Simulation summary

When monoclinic Mn6Mo2Si3W [C2/m] is calculated with DFT-HSE06, the E_form is 0.53 eV/atom. When cubic O6Pb2ScTa [Fm-3m] is calculated with DFT (LDA), the direction-averaged hole mass mh (harmonic mean) is 0.435 m₀. When tetragonal Cu2MgO4Ti [I-4] is calculated with MACE-MPA-0 (machine-learned potential), the bulk elastic modulus is 108 GPa. We ran MACE-MPA-0 (machine-learned potential) on orthorhombic CdHg3MgSe5 [C2221] and found that its Hill-averaged shear modulus GH is 13.51 GPa, its modulus of elasticity (Hill average) is 36.32 GPa, its highest Gamma-point phonon wavenumber of the calculated cell is 256.2 cm-1, its ΔE relative to the Imm2 configuration is 1.486 meV per atom, its Poisson's ratio (Voigt–Reuss–Hill average) is 0.344 and its longitudinal wave velocity of the polycrystalline aggregate is 3.018 km/s. When monoclinic Cu4PtRh3 [P2/m] (at 4 gigapascals) is calculated with PET-OMat-S (machine-learned potential), the volume per atom is 13.0 Å³ per atom. We ran DFT-PBEsol on tetragonal Mo5Nb4Ti [P4/mmm] and found that its volume per atom is 16.1 Å³ per atom. We ran DFT-PBEsol on β-O7V2Zn2 and found that its CBM effective mass is 1.33 m₀. We ran vdW-DF2 on ε-Co3N (under biaxial strain of -1.5% in the (11-20) plane, other dimensions fixed) and found that its net magnetization is 0.44 μ_B/atom.